First-principles data

Crystal  Space group  System  Functional  Remark  Result
La5Cu4Al  P4/mmm  -  PBEsol  -  bulk modulus 58 GPa
ordered InP0.2Sb0.8  Cmmm  at p = 2 GPa  HSE06  -  density of states within about 0.2 eV of the Fermi level 0.362 states/eV per atom
SiH3F (fluorosilane)  P21/c  +1.5% [001]/[010] shear strain  HSE06+D3  -  calculated band gap 7.61 eV
alpha-Zn2V2O7  C2/c  on the lattice of Ni2V2O7  PBEsol  -  hole mass (harmonic mean over directions) 1.777 m_e
V5Ru3  P4/mmm  +0.75% biaxial strain in the (001) plane  r2SCAN+SOC  -  density of states within about 0.2 eV of the Fermi level 1.056 states/eV per atom; energy relative to the unstrained cell 2.018 meV/atom; mean in-plane stress, positive in tension 3.342 GPa
C4N4O4Si  P21/c  -  PET-MAD-S 1.6+D3(BJ) (machine-learned potential)  -  volume 13.9 Å³ per atom
RaSrSTe  R3m  -  PBEsol  without LO-TO splitting  top optical phonon 175 cm⁻¹
Ni10AlGaAs2  I4/mmm  -  PBEsol+DMFT  -  calculated band gap 0.00 eV
CaScSb2  I4/mmm  -  r2SCAN  -  elastic constant C33 65.44 GPa; elastic constant C44 23.02 GPa; Poisson's ratio (Hill average) 0.247; longitudinal speed of sound in a polycrystal 3.716 km/s; transverse speed of sound in a polycrystal 2.153 km/s; elastic Debye temperature 232.8 K
AgAu6In2  C2/m  -  LDA  -  density of states within about 0.2 eV of the Fermi level 0.312 states/eV per atom
ZrW2MoSi4  C2/m  -  RPA@r2SCAN  -  energy of formation 0.03 eV per atom
NbPt8  I4/mmm  -  GFN1-xTB (tight binding)  -  lowest optical phonon at the zone centre (negative if imaginary) 42.01 cm⁻¹
Ba2CaNbS6  C2/m  at p = 4 GPa  PBEsol  -  density of states within about 0.2 eV of the Fermi level 0.363 states/eV per atom
Cd4Mg3ZnS2Te6  Cm  +4.5% [010]/[100] shear strain  PBEsol  -  mean electron mass 0.12 electron masses
Ti2PtAl3  Cmmm  +1.5% shear strain between [100] and [010]  optB88-vdW  -  density of states within about 0.2 eV of the Fermi level 0.674 states/eV per atom
WSBr4 (tungsten thiotetrabromide)  P-1  at the lattice parameters of WSCl4  rev-vdW-DF2  -  onset of strong absorption (10 per μm) 1.272 eV; reflectance at 589 nm 34.35 %; refractive index at 589 nm 3.162; extinction coefficient at 589 nm 1.395; refractive index at 193 nm 1.723; extinction coefficient at 193 nm 1.107
InSiTe3  -  isolated sheet, strained +3% along both in-plane axes  HSEsol  doubtful  mean electron mass 0.13 electron masses
AgMgInTe3  Cm  -  r2SCAN  -  volume 34.0 Å³ per atom
GeC (germanium carbide)  P-4m2  -  r2SCAN  -  volume 12.5 Å³ per atom
Ta4N5  I4/m  biaxial ε_∥ = -2%, (100) plane  LDA  -  calculated band gap 0.00 eV
Cu2ZnGeTe4  I-4  -  PBEsol+U  -  volume 26.5 Å³ per atom
CrCu3Te4  P-43m  -  r2SCAN  -  density of states within about 0.2 eV of the Fermi level 0.436 states/eV per atom; spin polarisation near the Fermi level 28.06 %; largest spin moment on one atom 2.436 μB
V2Fe3Pt3  Pmmm  -  BLYP  doubtful  density of states within about 0.2 eV of the Fermi level 0.678 states/eV per atom; spin polarisation near the Fermi level -82.92 %; largest spin moment on one atom 2.492 μB
CdSn5O6  -  isolated sheet, strained +0.8% along both in-plane axes  WC  doubtful  electron affinity 3.06 eV
orthorhombic palladium monosilicide  -  -  rev-vdW-DF2  -  density of states within about 0.2 eV of the Fermi level 0.246 states/eV per atom
Tl2CuMnCl6  C2/m  spiral magnetic structure, 120° turn angle  PBEsol  -  calculated band gap 0.00 eV
Co4CdIn3  P4/mmm  -  r2SCAN  -  energy of formation 0.30 eV per atom
AlPS2Se2  P1  -  PET-OMat-S (machine-learned potential)  -  energy of formation -0.48 eV per atom
Re3PtS4Te4  R3m  -  MACE-MPA-0 (machine-learned potential)  -  lowest optical phonon at the zone centre (negative if imaginary) 55.90 cm⁻¹
TaPt3Se8  C2/m  -  r2SCAN+rVV10  -  volume 22.3 Å³ per atom
Cd2GeSe4  I-42m  -  PBEsol  -  lowest optical phonon at the zone centre (negative if imaginary) 52.15 cm⁻¹
Mo3Al2C  P4132  +1.6% strain applied along the [111] axis  PET-MAD-S 1.6 (machine-learned potential)  -  volume 13.5 Å³ per atom